First-principles data

At the r²SCAN+U level, Sr<sub>2</sub>ScWO<sub>6</sub> [R-3] shows a Θ<sub>CW</sub> of -3.7 K.
According to r²SCAN, Mn<sub>2</sub>Pd<sub>8</sub>Ga [Immm] has a Ga NQCC (absolute value) of 5.57 MHz and a Ga NQR frequency ν<sub>NQR</sub> (highest line) of 2.88 MHz.
According to r²SCAN+rVV10, Cs<sub>3</sub>PdS<sub>2</sub> [R-3c] has a total magnetic moment per atom of 0.17 μB per atom.
According to r²SCAN, Rh<sub>2</sub>TiAl [Fm-3m] has an absorption cross section per unit volume of a small sphere in water from 400 to 700 nm of 7.5 μm²/μm³ and an absorption cross section per unit volume of a small sphere in water from 700 to 1350 nm of 6.2 μm²/μm³.
According to r²SCAN, TaRu7 [P-6m2] has an electric field gradient V<sub>zz</sub> at Ta of -6.49 ×10²¹ V/m², a η<sub>Q</sub>(Ta) of 0.00, a Ta NQCC (absolute value) of 497 MHz and a Ta NQR frequency ν<sub>NQR</sub> (highest line) of 107 MHz.
At the r²SCAN+SOC level, C<sub>11</sub>H<sub>13</sub>N<sub>2</sub>O<sub>5</sub>PZn [P2<sub>1</sub>] shows a spin splitting of the valence band of 0.00 meV and a spin-splitting energy ΔE (CB) of 0.00 meV.
At the r²SCAN level, Ti<sub>5</sub>Co<sub>6</sub>In [Cmmm] (remark: metallic, and in good metals electrons carry most of the heat) shows a Pugh's ductility index (B/G) of 1.69, a longitudinal wave velocity of 6.31 km s⁻¹, a shear-wave speed c<sub>s</sub> of 3.63 km s⁻¹, an average speed of sound of 4.03 km s⁻¹, a Debye temperature of 503 K and a lower limit of lattice thermal conductivity of 1.3 W m⁻¹ K⁻¹.
According to r²SCAN+rVV10, RbTlPu<sub>2</sub>Cl<sub>8</sub> [P2/m] has a size of the spin moment per plutonium atom with spin-orbit interaction included of 4.50 Bohr magnetons.
At the r²SCAN level, Mg<sub>2</sub>Ag<sub>8</sub>Sn [C2/m] shows an Im ε<sub>inter</sub> at ħω = 0.5 eV of 134, an Im ε<sub>inter</sub> at ħω = 0.75 eV of 62, an Im ε<sub>inter</sub> at ħω = 1 eV of 31, an Im ε<sub>inter</sub> at ħω = 1.25 eV of 21, an Im ε<sub>inter</sub> at ħω = 1.5 eV of 15 and an Im ε<sub>inter</sub> at ħω = 2 eV of 9.1.
At the r²SCAN level, Ti<sub>2</sub>NbPt [Ama2] shows an electric field gradient V<sub>zz</sub> at Nb of 14.2 ×10²¹ V/m², a η<sub>Q</sub>(Nb) of 0.10, a Nb NQCC (absolute value) of 110 MHz and a Nb NQR frequency ν<sub>NQR</sub> (highest line) of 18.2 MHz.
At the r²SCAN level, K4AcNp3O12 [Im-3m] shows an electron DOS mass m<sub>de</sub> of 5.0 m₀, an effective conduction band density of states (300 K) of 2.8e+20 per cm³, a ΔE to next CB (same spin) of 0.00 eV, a valence-band hole effective mass of 11 m₀, a m<sub>dh</sub>* of 6.7 m₀ and an effective density of states for holes at T = 300 K of 4.3e+20 per cm³.
According to r²SCAN, La<sub>4</sub>GeSi [C2/c] has an electric field gradient V<sub>zz</sub> at Ge of 13.2 ×10²¹ V/m², a η<sub>Q</sub>(Ge) of 0.08, a Ge NQCC (absolute value) of 62.4 MHz, a Ge NQR frequency ν<sub>NQR</sub> (highest line) of 10.4 MHz, an electric field gradient V<sub>zz</sub> at Si of 2.38 ×10²¹ V/m² and a η<sub>Q</sub>(Si) of 0.56.
At the r²SCAN level, BaSrMnCu2As2O2 [I4mm] shows an orbital-resolved DOS at E<sub>F</sub> for Ba 5d (eV⁻¹ per Ba atom) of 0.17, an orbital-resolved DOS at E<sub>F</sub> for Sr 4d (eV⁻¹ per Sr atom) of 0.12, an orbital-resolved DOS at E<sub>F</sub> for Mn 3d (eV⁻¹ per Mn atom) of 0.17, an orbital-resolved DOS at E<sub>F</sub> for Cu 3d (eV⁻¹ per Cu atom) of 0.27, an orbital-resolved DOS at E<sub>F</sub> for As 4s (eV⁻¹ per As atom) of 0.016 and an orbital-resolved DOS at E<sub>F</sub> for As 4p (eV⁻¹ per As atom) of 0.65.
According to r²SCAN, Mg<sub>3</sub>IrIn<sub>3</sub> [P6<sub>3</sub>/mmc] has a volume per atom of 20.7 Å³/atom.
According to r²SCAN, Zr<sub>3</sub>Al [I4/mmm] has a mean atoms-in-molecules (AIM) charge on Zr of 0.39 e and a mean atoms-in-molecules (AIM) charge on Al of -1.18 e.
At the r²SCAN shifted to the HSE06 gap level, NaNb<sub>3</sub>Cl<sub>8</sub> [R-3m] shows a n<sub>o</sub>(589 nm) of 2.25 and an index of refraction for c-polarized light (589 nm) of 1.99.
At the r²SCAN level, Y2CuGa2 [C2/m] shows an elastic stiffness C46 of 5.8 GPa.
According to r²SCAN+SOC, KSbPo<sub>2</sub> [C2/c] has a spin splitting of the valence band of 0.00 meV, a k-linear spin-splitting coefficient of the valence band of 0.00 eV Å, a spin-splitting energy ΔE (CB) of 0.00 meV and a k-linear conduction-band spin-splitting coefficient of 0.00 eV Å.
According to r²SCAN+SOC, BaCa<sub>3</sub>Ge<sub>2</sub> [Pmc2<sub>1</sub>] has an electronic band gap at the r2SCAN+SOC level of 0.51 eV.
According to r²SCAN, Co<sub>14</sub>NiIr [P4/mmm] has a volume per atom of 11.1 Å³/atom.
According to r²SCAN, CuHfNS [R-3m] has a bulk modulus B of 153 GPa.
According to r²SCAN, Hf<sub>2</sub>NbZn<sub>3</sub> [P4/mmm] has a mean atoms-in-molecules (AIM) charge on Hf of 1.14 e, a mean atoms-in-molecules (AIM) charge on Nb of 0.51 e and a mean atoms-in-molecules (AIM) charge on Zn of -0.93 e.
At the r²SCAN level, Ti<sub>3</sub>AlN [Cmcm] shows a real dielectric function ε<sub>1</sub>(633 nm) of 2.4 and an absorptive part ε<sub>2</sub> of the complex permittivity for 633 nm light of 20.
At the r²SCAN level, Ba<sub>2</sub>Pt<sub>3</sub>Zn<sub>6</sub> [P-62m] shows a plasma energy ħω_p of 4.59 eV, an rms band velocity at the Fermi level of 7.09 ×10⁵ m/s, a ρλ of 17.5 ×10⁻¹⁶ Ω m², a smallest intraband plasma frequency of 4.44 eV, a largest intraband plasma frequency of 4.66 eV and a resistivity–mean free path product along the best axis of 17.2 ×10⁻¹⁶ Ω m².
According to r²SCAN, CuSi [Immm] has a reflectance at 450 nm of 57 %, a reflectance at 550 nm of 57 %, a reflectance at 633 nm of 58 % and a reflectance at 650 nm of 59 %.
At the r²SCAN level, MgGa<sub>5</sub>O<sub>8</sub> [F-43m] shows an Im ε<sub>inter</sub> at ħω = 3 eV of 0.56 and an Im ε<sub>inter</sub> at ħω = 5 eV of 0.12.
At the HSE06 level, TlMgSbCl<sub>6</sub> [P312] shows a theoretical smallest direct gap of 3.92 eV, a theoretical E<sub>gap</sub> with SO coupling of 3.59 eV and a theoretical min. direct gap (incl. SOC) of 3.79 eV.
At the r²SCAN level, La2Pd3AuP4 [P-4m2] shows a bulk modulus B of 125 GPa.
According to r²SCAN+rVV10, NpOCl [R-3m] has an in-plane (ab) electron effective mass of 1.2 m₀ and an electron m* (∥ c) of 34 m₀.
According to HSE06, LaCe<sub>2</sub>MoN<sub>5</sub> [I4/mcm] has a theoretical smallest direct gap of 0.95 eV.
According to HSE06, Fr<sub>2</sub>ZnF<sub>5</sub> [P4/mmm] has a maximum absolute site-projected moment within Zn spheres of 0.31 Bohr magnetons and a maximum absolute site-projected moment within F spheres of 0.18 Bohr magnetons.
According to r²SCAN+rVV10, Cs<sub>3</sub>Ca<sub>2</sub>I<sub>2</sub>Cl<sub>5</sub> [I4/mmm] has a volume per atom of 35.9 Å³/atom.